First-principles data

## RhFeNa$_2$O$_6$ [P2$_1$/c]
r2SCAN+U results
crystal density: 4.76 g/cm^3
formation energy ΔE$_{cp}$ relative to the most competing phases: 139 meV atom⁻¹
DOS at E$_F$: 0.11 per eV per atom

## Ru$_5$Co [P$\bar{6}$m2]
DFT-r2SCAN results
elastic shear modulus: 177 GPa
Young's modulus (Y): 445 GPa

## AgPt$_3$O [P2$_1$/c]
DFT-r2SCAN results
E$_{form}$: -0.16 eV atom⁻¹

## 211 MAX phase AlCr$_2$C
linear response in PBEsol results
λ: 0.21

## Cu$_3$Sb$_2$ [P3], no spin
r2SCAN+rVV10 results
E$_{form}$: 0.07 eV atom⁻¹

## SnHfCuO$_5$ [Cmc2$_1$]
r2SCAN+rVV10 results
site magnetic moment (max.): 0.60 Bohr magnetons
spontaneous magnetization: 0.00 T
lowest energy among non-FM spin configurations, referenced to FM: -25 meV per magnetic atom

## ZrCoRh2 [P4/mmm]
DFT-r2SCAN results
elastic shear modulus: 89 GPa
Young's modulus (Y): 231 GPa

## SiN$_2$O$_7$ [P$\bar{1}$]
r2SCAN+rVV10 results
crystal density: 2.15 g/cm^3
formation energy ΔE$_{cp}$ relative to the most competing phases: 24 meV atom⁻¹
cohesive energy per atom: 4.47 eV atom⁻¹